First-principles data

Q: What does RPBE//rev-vdW-DF2 give for Ru(CH$_2$CHCHCH$_2$) on Ru(0001) (remark: the same calculation in rev-vdW-DF2 missed its lab check)?
A: The formation energy (against Ru(s), CH4(g) and H2(g)) is 5.17 eV.

Q: What does optB88-vdW//rev-vdW-DF2 give for Al(acac) adsorbed on Rh(211) (acac: acetylacetonate) (remark: the same calculation in rev-vdW-DF2 missed its lab check)?
A: The formation energy (against Al(s), CH4(g), H2O(g) and H2(g)) is 0.47 eV.

Task: estimate the rev-vdW-DF2 result for SiF$_2$CH$_3$ on Mo(110) (remark: this method missed its lab check).
Answer: formation energy (against CH4(g), SiH4(g), HF(g) and H2(g)) -3.58 eV

Task: estimate the r²SCAN result for N_O in a-InGaZnO$_4$ (cooling rate 3 K/ps) (O site, d(Ga–O) = 1.89, 1.89, 1.92 Å in the defect-free cell, E$_F$ = E$_{CBM}$, chemical potentials from ½N$_2$ and ½O$_2$) (remark: a learned potential made the glass; not checked against measurements, and a related check on crystals missed; a single hole may be bound too weakly; one site in one model; includes a lasting rearrangement of the glass).
Answer: formation energy (charge 0) 4.51 eV